{"compound": "free-standing (011) slab of polar orthorhombic (Pca21) Hf₀.₅Zr₀.₅O₂ with 4 cation layers", "system": "[001] polar axis, Hf and Zr on alternating atomic planes, adsorption of 3 H₂O per face plus transfer of 1 H⁺ from the positive to the negative face in each 37 Å² cell", "method": "one-shot HSE06 on r2SCAN+rVV10 orbitals and geometries", "remark": "not checked against measurements", "surface formation energy (mean of both faces, relative to the crystal and free H2O at 0 K) [J m-2]": -0.08, "energy with respect to the bulk monoclinic (P21/c) phase and isolated H₂O at 0 K [meV per cation]": 17.4}